Q: What does r2SCAN give for near-interfacial V_N in an amorphous Al2O3/Si3N4 bilayer, both layers amorphous (in a-Si3N4 1.2 Å from interface 2, at a site bound to 3 Si, Fermi energy at the a-Si3N4 valence-band edge, against the isolated N2 molecule) (remark: one site in one model; the defect moves or rebonds away from this site; not checked against measurements)?
A: The formation energy (charge +1) is 3.14 eV and the formation energy (charge 0) is 4.92 eV.

Q: What does rev-vdW-DF2 give for CH3CHCHC on Al/Ru-terminated RuAl(110) (remark: this method missed its lab check)?
A: The formation energy (against CH4(g) and H2(g)) is 3.11 eV.

Task: estimate the r²SCAN+rVV10//rev-vdW-DF2 result for SiH2CH3 adsorbed on Si-terminated tetragonal MoSi2(112) precovered with 6.5 CH3 per nm² (1.24 nm² cell) (remark: the same calculation in rev-vdW-DF2 missed its lab check on clean surfaces; the surface itself rearranges; the layer has a lower arrangement that the search missed; may include a further rebuilding of the surface).
Answer: formation energy (against CH4(g), SiH4(g) and H2(g)) -0.06 eV and change in adsorption energy from the clean surface (positive if weaker) 0.61 eV

Q: What does DD-PBE0 give for amorphous indium gallium oxide (In:Ga = 1:1 in atomic ratio) with interstitial oxygen (at a site where it sits at charge 0 as a peroxide ion, one O bonded to In at 2.26, 2.31 and 2.41 Å, the other O to In at 2.16 and 2.30 Å, EF at the CBM, referenced to ½O2) (remark: a learned potential made the glass; not checked against measurements, and a related check on crystals missed; a single hole may be bound too weakly; one site in one model; a lower form of another sort isn't counted)?
A: The formation energy (charge -1) is 0.05 eV.